Computed values

HfTi<sub>3</sub>Ga<sub>4</sub>Sb<sub>4</sub> [I4mm] by r2SCAN+rVV10 -> mean atomic volume 20 Å3/atom
CaGeIn<sub>4</sub>Se<sub>8</sub> [R3m] by HSE06 hybrid DFT -> mean atomic volume 28 Å3/atom
ScIrCoGa [F-43m] by WC -> mean atomic volume 14 Å3/atom
Hf2Zr2S5Te3 [Pm] by DFT-LDA -> mean atomic volume 24 Å3/atom